Calculated properties

optB88-vdW run on MoTe2, 2D sheet finished: calculated Eg^dir = 1.098 eV
revPBE run on trigonal Nb2Ta2TiHfC6 [P3m1, No. 156], (1,1) superlattice finished: DOS within ~0.4 eV of EF = 0.304 states/eV per atom
PW91 run on 2H-ScCuO2 [P63/mmc, No. 194] (remark: doubtful: it includes the strain energy of another functional's geometry) finished: E_f = -2.4 eV atom⁻¹
r2SCAN+rVV10 run on ordered GaSe0.5S0.5, 2D sheet (remark: doubtful) finished: conduction band minimum below the vacuum level = 3.6 eV
PET-OMAD-S (machine-learned potential) run on orthorhombic W2Ti2CN [Imm2, No. 44] finished: E_f = -0.7 eV atom⁻¹
PBE+D3(BJ) run on BiSbSeTe2, sheet, two layers, parallel, Te over Sb finished: calculated energy gap = 0.5 eV
PET-OMat-S (machine-learned potential) run on InAlSbP [Pmm2] finished: volume = 28 Å³/atom
DFT-PBE run on tetragonal RhCo [P4/mmm, No. 123], (3,3) superlattice finished: DOS within ~0.4 eV of EF = 1.399 states/eV per atom, near-EF spin polarization = -25.47 %, max. atomic spin moment ms = 1.726 Bohr magnetons
DFT-r2SCAN run on monoclinic ZrHfS2SeTe [Pm, No. 6], (2,2) superlattice (remark: doubtful: it includes the strain energy of another functional's geometry) finished: E_f = -1.5 eV atom⁻¹
PBE+D3(BJ) run on MoSe2, 2D sheet, 180°-twisted bilayer, Se-on-Mo stacking finished: adhesion energy between the two layers = 0.534 J/m^2
DFT-PBEsol run on trigonal Zn2CdMgO4 [P3m1, No. 156], (1,1) superlattice finished: E_f = -1.6 eV atom⁻¹
DFT (LDA) run on ZrTiN2 [C2/m] finished: DOS within ~0.4 eV of EF = 0.382 states/eV per atom
RPBE run on InS, 2D sheet, two monolayers stacked with a 180° twist, sulfur over hollow sites finished: ionization potential = 6.0 eV
DFT-PBEsol run on tetragonal NiPtCoFe [P4/mmm, No. 123] finished: DOS within ~0.4 eV of EF = 0.855 states/eV per atom, near-EF spin polarization = -42.02 %, max. atomic spin moment ms = 2.858 Bohr magnetons
DFT-r2SCAN run on NiAs-type FeTe (remark: doubtful: it includes the strain energy of another functional's geometry) finished: E_f = 0.2 eV atom⁻¹
r2SCAN+D3(BJ) run on Sb2Se2Te, 2D sheet, 2L, parallel, top-layer Se over bottom-layer Te finished: unit-cell parameter a = 4.103 Å, average nearest-neighbor distance ⟨dNN⟩ = 2.871 Å, geometric thickness (center to center of the outermost atoms) = 16.97 Å, center-to-center interlayer distance = 9.848 Å
r2SCAN+D3(BJ) run on monoclinic Be4IBr6Cl [Pm, No. 6], (2,2) superlattice finished: mass per unit volume = 3.455 g/cm³, average nearest-neighbor distance ⟨dNN⟩ = 2.168 Å, unit-cell parameter a = 5.590 Å, lattice parameter b = 5.536 Å, c-axis lattice parameter = 21.05 Å, β (conventional cell) = 90.39 degrees
DFT-PBE run on hexagonal ZrHfCN [P-6m2, No. 187], (2,2) superlattice finished: volume = 12 Å³/atom
PBE+D3(BJ) run on MnS2, 2D sheet, bilayer, one layer rotated by 180°, S directly above S finished: DOS within ~0.2 eV of EF = 0.326 states/eV per atom, near-EF spin polarization = -19.70 %, max. atomic spin moment ms = 2.655 Bohr magnetons, adhesion energy between the two layers = 0.250 J/m^2
DFT-r2SCAN run on chalcopyrite MgGeAs2 finished: unit-cell parameter a = 5.957 Å, c-axis lattice parameter = 11.11 Å, mass per unit volume = 4.158 g/cm³, average nearest-neighbor distance ⟨dNN⟩ = 2.482 Å, mean nearest-neighbour (NN) distance of arsenic for a coordination number of 4 = 2.525 Å
DFT-r2SCAN run on MoSSe, sheet, two layers, parallel, Se over Mo (remark: doubtful) finished: conduction band minimum below the vacuum level = 5.2 eV
DFT (LDA) run on ordered In0.5Ga0.5S, 2D sheet (remark: doubtful) finished: ionization potential = 6.8 eV
DFT (LDA) run on hexagonal SnGaTi4 [P-6m2, No. 187], (1,1) superlattice finished: calculated energy gap = 0.0 eV
DFT (LDA) run on CrPI, 2D sheet, 2L, parallel, top-layer P over bottom-layer Cr finished: net magnetic moment μ = 0.6 μB per atom
SCAN run on Bi2S3, 2D sheet, parallel-stacked bilayer with S directly above non-interfacial S finished: calculated Eg^dir = 1.047 eV
PBEsol+D3 run on rhombohedral ordered Hg0.5Zn0.5S [R3m, No. 160] finished: volume = 22 Å³/atom
DFT-r2SCAN run on monoclinic V2WTiO8 [P2, No. 3], (2,2) superlattice finished: mass per unit volume = 6.075 g/cm³, average nearest-neighbor distance ⟨dNN⟩ = 1.904 Å, unit-cell parameter a = 4.547 Å, lattice parameter b = 11.08 Å, c-axis lattice parameter = 5.008 Å, β (conventional cell) = 90.18 degrees
PET-OMat-S (machine-learned potential) run on MnCoNi [I4mm] finished: volume = 11 Å³/atom
DFT-HSE06 run on BiSbSe3, 2D sheet, 180°-twisted bilayer, Se-on-Bi stacking (remark: doubtful: it includes the strain energy of another functional's geometry) finished: adhesion energy between the two layers = -0.046 J/m^2
PBE+D3(BJ) run on ZrAsBr, 2D sheet, 2L, parallel, top-layer As over bottom-layer Br (remark: doubtful) finished: conduction band minimum below the vacuum level = 3.6 eV
DFT-PBE run on tetragonal BiLaCa [I4/mmm, No. 139], (1,1) superlattice finished: DOS within ~0.4 eV of EF = 0.778 states/eV per atom
DFT-PBEsol run on Ba2AsPBr2 [P1], 1 + 1 superlattice finished: volume = 32 Å³/atom